First-principles data

With r²SCAN+rVV10, we obtain for Cs2Ag2Cl5 (space group P4/mmm) an ε_2^inter(0.5 eV) of 4.0, an ε_2^inter(0.75 eV) of 2.7, an ε_2^inter(1 eV) of 0.45, an ε_2^inter(1.25 eV) of 0.25, an ε_2^inter(1.5 eV) of 0.47 and an ε_2^inter(2 eV) of 0.86. Calculations on ScNiSi3 (space group Cmmm) with r2SCAN yield an ε_2^inter(3 eV) of 18 and an ε_2^inter(5 eV) of 12. Calculations on CaCu5In (space group I-4m2) with r2SCAN yield an ε_2^inter(3 eV) of 8.4 and an ε_2^inter(5 eV) of 5.2. With r2SCAN, we obtain for Co3Pt (space group Pmm2) an ε_2^inter(0.5 eV) of 74, an ε_2^inter(0.75 eV) of 42, an ε_2^inter(1 eV) of 37, an ε_2^inter(1.25 eV) of 43, an ε_2^inter(1.5 eV) of 46 and an ε_2^inter(2 eV) of 35.